Computed values

crystal; space group; functional; result
BiGeI6K; P312; PET-OMat-S+D3(BJ) (machine-learned potential); "Voigt–Reuss–Hill shear modulus 3.89 GPa; Hill-averaged Young's modulus 10.67 GPa; single-crystal elastic constant C11 23.07 GPa; single-crystal elastic constant C12 14.18 GPa; single-crystal elastic constant C13 9.92 GPa; single-crystal elastic constant C33 14.98 GPa"
potassium hexafluoroiridate(V); R-3m; DFT (LDA); total magnetic moment per atom 0.25 μB per atom